compound	system	functional	IAO net charge q(Cu) [e]	average NH2OH ligand charge (IAO) [e]	q_IAO(most positive H) [e]
[Cu(NH2OH)3]⁺ cation in water	trigonal planar, singlet, ligand bound by 3 amine N, protonated at O on N ×3; ligand, in any protonation state: hydroxylamine	ωB97M-V/SMD//B3LYP-D4 with no outer waters	0.74	0.09	0.424